Computed values

GaN with dual cation substitution by Ca (16.7%) and Hf (16.7%) in the layered-hexagonal (h-BN-type) phase, layers held planar, fully relaxed, single Ga32Ca8Hf8N48 SQS | HSE06 on r2SCAN+rVV10 geometries (remark: not checked against measurements) | energy relative to the wurtzite phase: 247.4 meV per formula unit